formula & case & method & result \\
\hline
gaseous ScPhCl2 & - & PBE0-D3(BJ) & central-atom-to-ligand Sc-C distance 2.095 angstrom; central-atom-to-ligand Sc-Cl distance 2.295 angstrom; IAO net atomic charge on the central scandium atom 1.29 e; QTAIM atomic charge q(Sc) at the central atom 1.95 e \\
gaseous Sc(tBu)3 & - & PBE0-D3(BJ) & central-atom-to-ligand Sc-C distance 2.167 angstrom; IAO net atomic charge on the central scandium atom 1.16 e; QTAIM atomic charge q(Sc) at the central atom 1.76 e \\
the transition state of the gas-phase silylation ScCp3 + SiH4 → Sc(SiH3)Cp2 + CpH & singlet path & ωB97X-D3(BJ) & bond-breaking Sc···C distance 2.59 angstrom; order of the breaking scandium-carbon bond from Mayer analysis 0.75; bond-breaking H···Si distance 1.80 angstrom; order of the breaking hydrogen-silicon bond from Mayer analysis 0.35; bond-forming Sc···Si distance 2.81 angstrom; Mayer bond index for the forming Sc-Si bond 0.52 \\
reactant complex of the gas-phase ligand exchange Sc(MeCp)3 + AlH3 → ScH(MeCp)2 + AlH2(MeCp) & singlet & ωB97X-D3(BJ) & scandium–carbon distance for the bond that the reaction cleaves 2.47 angstrom; Mayer bond order (MBO) of the Sc–C bond cleaved during the reaction 1.01; aluminum–hydrogen distance for the bond that the reaction cleaves 1.60 angstrom; Mayer bond order (MBO) of the Al–H bond cleaved during the reaction 0.95; Sc–H distance (bond formed in the reaction) 5.41 angstrom; MBO of the Sc–H bond that forms in the reaction 0.00 \\
gaseous ScMe3⁻ & doublet, anion of: trimethylscandium & ωB97X-D3(BJ) & distance from the scandium centre to a ligand carbon atom 2.245 angstrom; θ(C–Sc–C) 110 deg \\
gaseous ScMe2(OH) & name: hydroxodimethylscandium & ωB97X-D3(BJ) & distance from the scandium centre to a ligand carbon atom 2.198 angstrom; scandium–oxygen distance 1.867 angstrom; θ(C–Sc–C) 116 deg; C-Sc-O bond angle 122 deg \\